Q: What does r2SCAN meta-GGA give for Ag solute at the Σ13 (431)/[-111] symmetrical tilt grain boundary of bcc Mo (solute on the Mo site 1.7 Å away from the interface plane, boundary area of 1.01 nm² per solute atom) (remark: this method missed its lab check)?
A: The segregation energy from a substitutional site in bulk Mo (negative if bound) is -0.40 eV.